[r2SCAN+D4] YbTe in Fm-3m, (001) surface, 12.5 Å film (remark: 4f levels left out): ionization energy = 5.0 eV
[HSE06@PBE] boron arsenide in P-6m2, #187, 2D slab, number of layers: 2 (remark: doubtful: the k-mesh, or the interpolation on it, may be too coarse): ionization energy = 5.2 eV
[PBE] Ga2AlPAs2 in P3m1, #156, (11-20) surface plane, 5.9 Å thick film: ionization energy = 5.2 eV
[PBE] ilmenite-type sodium niobate in R-3, #148, (10-11) surface plane, 8.9 Å thick film: ionization energy = 6.4 eV
[PBE0@PBE] ordered Hg0.4Zn0.6S, slab cut parallel to the (11-20) plane, with a thickness of about 8 Å, orientation given in the ordered crystal's own axes: ionization energy = 6.9 eV
[LDA] MgAl2Si2 in P-3m1, #164, (11-20) surface plane, 4.1 Å thick film: ionization energy = 4.7 eV
[r2SCAN] Ba2LaTaO6 in C2/m, #12, (010) surface plane, 9.1 Å thick film: ionization energy = 5.2 eV
[BLYP+D3(BJ)] ordered Sr0.5Ca0.5H2 in Pmc21, #26, (010) surface plane, 20.8 Å thick film: ionization energy = 3.7 eV